Simulation summary

Q: What does r²SCAN give for an In atom (neighbours O at 2.08, 2.09, 2.23, 2.23 and 2.25 Å; nearest metal Zn at 3.08 Å; 2.18 Å from the defect) at an O vacancy (charge +1; the missing O was bonded to 1 In and 2 Ga; nearest metals Ga at 1.7 Å, In at 2.2 Å, Ga at 2.5 Å, Zn at 3.0 Å and Ga at 3.5 Å) in low-density a-InGaZnO₄ (ρ = 5.53 g/cm³) (remark: not checked against measurements; a learned potential made the glass; it may ionize in a larger cell; this method's Ga and In couplings were 30 to 70% too small in two measured radicals; the isotropic part lacks core polarization; this form is never the stable one in HSE06)?
A: The isotropic ¹¹⁵In HFCC is 641 MHz, the principal hyperfine parameter A_ii of ¹¹⁵In (smallest in magnitude) is 615 MHz, the ¹¹⁵In A-tensor principal value (middle by absolute value) is 616 MHz and the largest-magnitude principal value of the ¹¹⁵In hyperfine tensor is 691 MHz.